First-principles data

r2SCAN+rVV10//rev-vdW-DF2 run on atomic F on W(110) (remark: the same calculation in rev-vdW-DF2 missed its lab check) finished: E_ads (negative if bound) = -5.00 eV, ΔE_f [HF(g)/H₂(g) reference] = -1.33 eV
HSE06-D3//r2SCAN+rVV10 run on adsorbed HfCl₄ on unpassivated Ge(100) with a p(2×2) buckled-dimer reconstruction, intact molecule, surface coverage 0.78 nm^-2 (remark: the same calculation in r2SCAN+rVV10 missed its lab check) finished: adsorption energy E_ads (negative = exothermic) = -1.40 eV
r2SCAN+rVV10 run on SiMe3F adsorbed on Si(100)-(2×1), with one H on each dimer atom, intact molecule, surface coverage 0.85 nm^-2 (remark: not checked against measurements) finished: adsorption energy E_ads (negative = exothermic) = -0.33 eV
RPBE-D3//r2SCAN+rVV10 run on GaEt3 adsorbed on β-Si3N4(0001) with 6.0 NH2 and 6.0 NH per nm², coverage 0.67 per nm², intact (remark: not checked against measurements) finished: adsorption energy E_ads (negative = exothermic) = -1.09 eV
RPBE//rev-vdW-DF2 run on chd adsorbed on Mo/N-terminated β-Mo2N(001), chd: 1,3-cyclohexadiene (remark: the same calculation in rev-vdW-DF2 missed its lab check) finished: E_ads (negative if bound) = -1.05 eV, ΔE_f [CH₄(g)/H₂(g) reference] = 6.21 eV
rev-vdW-DF2//r2SCAN+rVV10 run on atomic N adsorbed on hydroxylated rutile SnO2(110), with 4.7 terminal OH and 4.7 bridging OH per nm², coverage of 0.78 × 10¹⁴ cm⁻² (remark: not checked against measurements; the gap nearly closes, so it's sensitive to the cell and method; a lower structure may have been missed; depends on the slab's thickness; at best metastable, as a reacted form is lower in r2SCAN+rVV10; a bond of the surface opens) finished: adsorption energy E_ads (negative = exothermic) = -1.67 eV, adsorption energy with respect to 1/2 N₂(g) = 3.49 eV
optB88-vdW//rev-vdW-DF2 run on SiClI₃ on Si-terminated NiSi₂(111) (remark: the same calculation in rev-vdW-DF2 missed its lab check) finished: E_ads (negative if bound) = -0.85 eV, ΔE_f [HCl(g)/SiH₄(g)/HI(g)/H₂(g) reference] = -3.68 eV
r2SCAN+rVV10 run on atomic O adsorbed on GaAs(100)-(2×2), ending in As-S pairs, coverage of 0.78 × 10¹⁴ cm⁻² (remark: not checked against measurements; a bond of the surface opens) finished: adsorption energy E_ads (negative = exothermic) = -4.98 eV, adsorption energy with respect to 1/2 O₂(g) = -2.15 eV
RPBE//rev-vdW-DF2 run on Ti(CH3)Cl3 adsorbed on Si-terminated C49-TiSi2(021) (axes a < c < b) (remark: the same calculation in rev-vdW-DF2 missed its lab check) finished: E_ads (negative if bound) = 0.28 eV, formation energy (reference phases: Ti(s), CH₄(g), HCl(g), H₂(g)) = -2.55 eV
optB88-vdW//rev-vdW-DF2 run on CH3F adsorbed on Mo(321) (remark: the same calculation in rev-vdW-DF2 missed its lab check) finished: E_ads (negative if bound) = -0.54 eV, energy of formation from CH₄(g), HF(g) and H₂(g) = 0.54 eV
r2SCAN+rVV10 run on GaMe3 adsorbed on GaN(0001), with NH2 on three in four of the top Ga atoms and NH3 on the rest, intact molecule, surface coverage 0.95 nm^-2 (remark: not checked against measurements; the slab has an unscreened polarization field) finished: adsorption energy E_ads (negative = exothermic) = -0.82 eV
r2SCAN+rVV10 run on adsorption system of TiF₄ on hydroxylated HfO₂(1̄11) (monoclinic phase), 2.3 terminal and 2.3 bridging OH nm^-2, intact molecule, surface coverage 0.76 nm^-2 (remark: not checked against measurements; distant slab atoms move, so it may depend on the cell's size) finished: adsorption energy E_ads (negative = exothermic) = -3.02 eV